Formula & Case & Functional & Remark & Result \\
\hline
m-HfO$_2$ ($\bar{1}$11) slab in vacuum (P21/c, 5 cation layers) & H$_2$O adsorbed on both faces, 2 per 44 Å² on each & r²SCAN+rVV10 & not checked against measurements & effective coordination number in cation layer 1 (counted from the surface, mean of both faces) 6.5; effective coordination number in cation layer 2 (counted from the surface, mean of both faces) 6.8; effective coordination number in cation layer 3 (counted from the surface, mean of both faces) 6.7 \\
am-SiO$_2$ with a surface OH concentration of 4.1 per nm² & C atom (in C11H24N3Zr; bonded to H, 2 C and Zr; one of 5 alike) of reacted ZrCp(NMe2)3 (turned into C11H24N3Zr (with H from the slab, on O)), adsorbed at an areal density of 0.69/nm² & r²SCAN ΔSCF on r²SCAN+rVV10 geometries & not checked against measurements; one small patch, and a learned potential made the glass; the surface is metastable, as it has a lower form; other products may be lower & core-level C 1s binding-energy shift (relative to C bonded to H, 2 C and Zr in gaseous ZrCp(NMe2)3) -0.09 eV; initial-state part of the C 1s shift (relative to C bonded to H, 2 C and Zr in gaseous ZrCp(NMe2)3) 0.45 eV; final-state (screening) part of the C 1s shift (relative to C bonded to H, 2 C and Zr in gaseous ZrCp(NMe2)3) -0.54 eV \\
V_N defect in the interface region of Si$_2$N$_2$O on Si(001) & a-Si$_2$N$_2$O side, 1.7 Å from interface 2, site with 3 Si nearest neighbors & HSE06 hybrid DFT & one site in one model & net spin moment (charge state +1) 0.00 μB; shortest distance across the vacancy, Si-Si (charge state +1) 2.38 Å \\
low-density a-InGaZnO$_4$ (ρ = 4.75 g/cm³) & Ga atom (bonded to 4 O; 3.62 Å from the defect) at an O vacancy (charge +2; the missing O was bonded to 3 In and 1 Ga; nearest metals In at 2.0 Å, Ga at 2.2 Å, In at 2.4 Å, In at 2.8 Å and Zn at 3.5 Å) & HSE06 on r²SCAN geometries & such values missed their lab check; a learned potential made the glass; the sign means little, as η is near 1 & quadrupole coupling C_Q of ⁷¹Ga -26.3 MHz \\
the gas-phase dissociative electron attachment e⁻ + RhI4 → RhI3 + I⁻ & - & r²SCAN-D4//ωB97X-D3(BJ) & not checked against measurements; a ground state's spin is unsure & thermochemical threshold energy at 0 K -1.21 eV \\
reaction MoH2Cp2* → MoHCp2* + H* on Mo(110) precovered with 11.4 NH per nm² & slab area 1.75 × 10⁻¹⁴ cm² per cell & optB88-vdW//rev-vdW-DF2 & the same calculation in rev-vdW-DF2 missed its lab check on clean surfaces' barriers & energy of the transition state relative to the gas-phase reactant 0.91 eV \\
amorphous form of In$_2$O$_3$ & H atom (neighbours In at 1.90 Å (which has 5 O), In at 2.02 Å (5 O); nearest O at 2.52 and 2.56 Å) at interstitial H (charge -1; as H on metal; nearest metals In at 1.9 Å, In at 2.0 Å, In at 2.8 Å, In at 2.8 Å and In at 3.1 Å) & HSE06 on r²SCAN geometries & such values missed their lab check, which had only other elements; a learned potential made the glass; usually not the lowest form at this charge; includes a lasting rearrangement of the glass; the sign means little, as η is near 1 & quadrupole coupling C_Q of ²H 0.034 MHz; field-gradient asymmetry η 0.90 \\
tetragonal P42/nmc ZrO$_2$ with Ge substituting 9.38% of the cations & zero stress, one Zr$_{29}$Ge$_3$O$_{64}$ special quasirandom structure (SQS) & HSE06 hybrid DFT & not checked against measurements; the cell is held, and may deform if free & mean optical permittivity 4.63 \\